K₃NbSe₄ [Pnma], thulium atom occupying a potassium lattice site, 8d: 0.06, 0.55, 0.29 by r²SCAN+rVV10 with HSE06 band edges (remark: further charges may be stable) => full width at half maximum of the emission band at room temperature for electron capture at charge +2 0.39 eV
AuLa [Pnma], (001) facet, outermost layer AuLa, subsurface AuLa by DFT-r2SCAN => Au surface-atom displacement along the outward normal, referenced to the slab center -0.25 Å, La surface-atom displacement along the outward normal, referenced to the slab center -0.09 Å